Computed values

Q: What does DFT-HSE06 give for In2Al2N3P (space group Pmm2)?
A: The theoretical band gap is 0.80 eV.

Q: What does LAK give for cubic Ag3SbO4 (space group P-43n) (ε = +2% along [110], all other strain components zero)?
A: The theoretical band gap is 0.00 eV.

Task: estimate the DFT (LDA) result for rhombohedral AgSiSb (space group R3m).
Answer: theoretical band gap 0.40 eV

Q: What does DFT-HSE06 give for MgAl4As4Se (space group R3m) (on the lattice of CdAl4As4Se)?
A: The theoretical band gap is 2.08 eV.